Simulation summary

formula; symmetry; case; method; result
ordered In₀.₇₅Ga₀.₂₅P; No. 38; (001) biaxial strain, ε = +2.25%; PET-OMat-S (machine-learned potential); lowest optical phonon at the zone centre (negative if imaginary) 53.87 cm⁻¹
ordered Al₀.₅Ga₀.₅; No. 166; -1.5% (0001) biaxial strain, out-of-plane dimension fixed; LDA; "density of states within about 0.2 eV of the Fermi level 0.390 states/eV per atom; mean Fermi velocity 14.15 10⁵ m/s"